Calculations on WYF6 [Fm-3m] with DFT (PBEsol) yield a Poisson's ratio (Hill average) of 0.381. Calculations on SnSi2 [Pmna] (+3% strain applied along the [010] axis) with DFT (PBEsol) yield a density of states within about 0.4 eV of the Fermi level of 0.226 states/eV per atom, an energy relative to the unstrained cell of 4.155 meV/atom and a uniaxial stress, positive in tension of 0.745 GPa. With PBEsol+U, we obtain for Mn2LaSiN [Cmcm] a largest spin moment on one atom of 3.996 μB. Calculations on Fe6O [P-31m] with r2SCAN+SOC yield a magnetic moment of 2.5 μB per atom. Calculations on ZrSn2S6 [P-31m] with vdW-DF2 yield a calculated band gap of 0.3 eV. Calculations on Pt8Ge [I4/mmm] with OFR2 yield a calculated band gap of 0.0 eV. Calculations on Pt4Te [P-421c] with r2SCAN meta-GGA yield a volume of 17 Å³ per atom. Calculations on CoRhF6 [R-3] with r2SCAN meta-GGA yield a lattice constant a of 4.913 Å, a lattice constant c of 13.51 Å, a density of 4.867 g/cm³ and a mean distance to the nearest neighbour of 1.943 Å.